DFT results

With r²SCAN, we obtain for H diffusion along the coincidence interface of Ru(0001) with O-terminated α-quartz SiO2(0001) (matched at 13:4 surface cells, rotated by 13.9°, SiO2 strained by -0.9% and -0.9%) (remark: this method missed its lab check; an idealized interface; metastable, as the host can rebuild around the defect; some host atoms leave their sites in the lowest form; includes a shift of the silica, which depends on the coverage) a ΔE_seg (reference: most stable solute site in bulk Ru, negative = segregation favored) of -1.33 eV.